formula, symmetry, method, result
SiGe5N8, Pm, revPBE+D3(BJ), volume per atom 12.1 Å³/atom
Al3InO6, Pc, DFT-PBEsol, "energy of mixing ΔE_mix (reference states: In2O3 and Al2O3, both in space group Pbcn) 29.76 meV atom⁻¹"